Computed values

| Formula | Symmetry | Case | Functional | Remark | Result |
|---|---|---|---|---|---|
| gas-phase reaction Ru(cymene) + Si(NH2)4 → RuH(NHSi(NH2)3)(cymene) | - | second reactant: a molecular model of an amino group; surface modeled: silicon nitride; cymene: p-cymene | r2SCAN-D4//ωB97X-D3(BJ) (ωB97X-V for some structures) | not checked against measurements; another of the model's groups binds in the highest saddle, which may lie too low | activation enthalpy ΔH‡ at 298 K for the triplet pathway from isolated reactants -39.8 kJ/mol |
| a-Si3N4 surface at coverages of 4.3 nm⁻² for NH2 and 4.3 nm⁻² for NH | - | O atom (in O2; bonded to O, and to N of the surface) of reacted O2 (split into O (on N) and O (on Si)), coverage 0.86 per nm² | r2SCAN+rVV10 | one small patch, and a learned potential made the glass; the surface is metastable, as it has a lower form; other products may be lower | length of the O–O bond 1.62 angstrom; interatomic distance of the O-N bond (adsorbate to substrate) 1.32 angstrom; height z (z = 0 at the top heavy atom of the adsorbate-free surface) 0.2 angstrom |
| free pair of neutral krypton and antimony atoms | - | lowest electronic state found, relative to the separate atoms | scalar-relativistic CCSD(T) | not checked against measurements | pair interaction energy at an interatomic distance of 0.9 Å 354.7 eV; pair interaction energy at an interatomic distance of 1 Å 229.2 eV; pair interaction energy at an interatomic distance of 1.1 Å 153.5 eV; pair interaction energy at an interatomic distance of 1.2 Å 105.5 eV; pair interaction energy at an interatomic distance of 1.3 Å 73.45 eV; pair interaction energy at an interatomic distance of 1.4 Å 51.41 eV |
| surface reaction cyclo[CCHCH(O)CHCHCH](ads) → cyclo[CCCH(O)CHCHCH](ads) + H(ads) on Ir(211) | - | - | harmonic transition-state theory on rev-vdW-DF2 | this method missed its lab check on barriers | log₁₀ of the forward rate constant kf (s⁻¹) at 200 °C 9.7; log₁₀ of the forward rate constant kf (s⁻¹) at 300 °C 10.3; log₁₀ of the forward rate constant kf (s⁻¹) at 400 °C 10.8; log10 of the reverse rate coefficient in s⁻¹ per surface site at 300 °C, for unit coverages of the reacting species 5.5 |
| Lu3BC3 | Cmcm | r2SCAN structure, axes a < b < c | r2SCAN + SOC | - | product of bulk resistivity and electron mean free path for current along a, with constant mean free path 54.9 ×10⁻¹⁶ Ω m²; ρ₀λ product along b (constant mean free path approximation) 54.5 ×10⁻¹⁶ Ω m²; c-axis ρ₀λ figure of merit in the constant-mean-free-path approximation 53.5 ×10⁻¹⁶ Ω m²; ρλ product (constant mean free path, from the direction-averaged conductivity) 54.3 ×10⁻¹⁶ Ω m² |
| gas-phase dissociative electron attachment e⁻ + AlH2(NEtMe) → AlH(NEtMe)⁻ + H | - | - | ωB97M-V//ωB97X-D3(BJ) | not checked against measurements | thermodynamic threshold energy at 0 K 2.57 eV |
| Ga2O3 with an amorphous structure | - | Ga atom (neighbours O at 1.81, 1.90, 1.92 and 2.03 Å; nearest metal Ga at 2.84 Å; 2.18 Å from the defect) at an O vacancy holding one H (charge 0; as H on metal; the missing O was bonded to 2 Ga; nearest metals Ga at 1.2 Å, Ga at 2.2 Å, Ga at 3.2 Å, Ga at 3.5 Å and Ga at 3.5 Å) | DFT-r2SCAN | not checked against measurements; a learned potential made the glass; this method's Ga and In couplings were 30 to 70% too small in two measured radicals; the isotropic part lacks core polarization; this form is never the stable one in HSE06 | isotropic ⁶⁹Ga hyperfine interaction A_iso 215 MHz; ⁶⁹Ga hyperfine tensor eigenvalue closest to zero 200 MHz; principal value of A(⁶⁹Ga) with the second-largest magnitude 203 MHz; principal value of A(⁶⁹Ga) with the largest magnitude 241 MHz |
| amorphous In-Ga-Zn oxide (In:Ga:Zn = 3:1:1) | - | O atom (neighbours Ga at 1.88 Å (which has 4 O), In at 2.10 Å (4 O), In at 2.12 Å (5 O); 2.56 Å from the defect) at an O vacancy (charge +2; the missing O was bonded to 3 In; nearest metals In at 2.6 Å, In at 2.6 Å, In at 2.7 Å, In at 3.1 Å and In at 3.5 Å) | r2SCAN with a full core hole | such values missed their lab check; a learned potential made the glass | O K-edge absorption onset shift relative to the same atom without the defect -0.16 eV; O K-edge XAS centroid shift vs. the same atom in the defect-free structure -0.21 eV |
| Cl-covered Cu(110) at a coverage of 1.4 Cl atoms/nm², starting from the clean surface | - | 0.72 nm² cell | r2SCAN+rVV10 | this method missed its lab check on level shifts | surface work function 5.02 eV; ΔWF vs. unmodified surface 0.47 eV |
| dehydrated amorphous SiO2 surface exposing strained silicon atoms and bearing 1.4 free OH groups per square nanometer | - | surface Si atom (bonded to 3 O, and to O of the adsorbate; 1.5 Å below the adsorbate-free surface's top heavy atom) beside reacted hexafluoroacetylacetone (enol) (split into C5HF6O2 (on Si) and H (on O)), coverage 0.69 per nm² | HSE06 ΔSCF on r2SCAN+rVV10 geometries | its lab check passed, but had no case like this; one small patch, and a learned potential made the glass; the surface is metastable, as it has a lower form; other products may be lower | Si 2p3/2 BE (vs. E_vac of the adsorbate-free surface, one-point calibration to experiment) 109.29 eV; ΔEB(Si 2p3/2) relative to the substrate line 0.44 eV |
| GaEt3 adsorbed on bare Mo(110) | - | coverage 0.89 per nm², intact | r2SCAN+rVV10 | at best metastable, as a reacted form is lower in r2SCAN+rVV10 | shortest bond from adsorbate Ga to surface Mo 2.69 angstrom; shortest bond from adsorbate C to surface Mo 2.60 angstrom; shortest bond from adsorbate H to surface Mo 2.08 angstrom; largest change in gallium-carbon bond length on adsorption 0.065 angstrom; largest change in carbon-hydrogen bond length on adsorption 0.045 angstrom |
| gaseous InCl2(NiPr2) | - | name: dichloro(diisopropylamido)indium | ωB97M-V without VV10//ωB97X-D3(BJ) | not checked against measurements | mean static electronic polarisability 21.6 Å³ |
| substitutional Ru at the Pt site 1.0 Å below the Si-terminated PtSi(011) surface | - | axes b < a < c | r2SCAN+rVV10 on rescaled rev-vdW-DF2 geometries | the same calculation in rev-vdW-DF2 missed its lab check on pure metals | formation energy of substitutional Ru on the Pt site (referenced to the elemental solids) 0.23 eV; energy of the impurity at this site relative to the same kind of site 4.0 Å deep (negative means more stable here) 0.46 eV |
| gas-phase reaction SiMe(NMe2)3 + NH3 → Si(NH2)(NMe2)3 + CH4 | - | - | ωB97M(2)//PBE0-D3(BJ) | not checked against measurements; the barrier from the reactants' complex may be much higher | single-step enthalpy of the transition state relative to separated reactants at 298 K 232.3 kJ/mol |
| amorphous hydrogenated silicon carbonitride (a-SiCN:H) containing 39 at.% hydrogen (Si36N22C28H54 model) | - | reaction Si-N + H2O → Si-OH + H-N of one molecule with one Si-N bond, at the bond with the lowest transition state found | r2SCAN+rVV10 | barely checked against measurements; the glass is a bond-switching model; probably about 0.2 eV too low, to judge by coupled cluster on molecules | energy barrier relative to the most stable pre-reaction complex at the bond 0.79 eV |
| wurtzite ZnO(0001) hydroxylated with 5.6 bridging OH per nm², after substitution of 3.7 OH per nm² by Br | - | removal of one surface atom as ZnBr2(g), 1.08 nm² cell | r2SCAN+rVV10 | not checked against measurements; an upper bound; the polar slab has an unscreened field | E_rem, lowest value among the sites found, any ligands sourced from the surface 4.25 eV |